Crystal  Space group  Case  Functional  Remark  Principal component of A(¹⁷⁷Hf) with the smallest absolute value [MHz]  Intermediate-magnitude principal value of the ¹⁷⁷Hf hyperfine tensor [MHz]  Largest-magnitude principal value of the ¹⁷⁷Hf hyperfine tensor [MHz]
monoclinic HfO2  P21/c  La on Hf's site next to a vacancy of O, charge -2, spin 1/2, on the O site with 3 Hf at a mean 2.08 Å, about C1 symmetry, nucleus: Hf with 7 O at 2.10 to 2.24 Å, 3.27 Å from the atom with the most spin  HSE06 hybrid DFT  hardly checked against measurements for such a metal; the orbital term is left out, and may be large; the isotropic part lacks core polarization  -4.07  -16.9  -18.2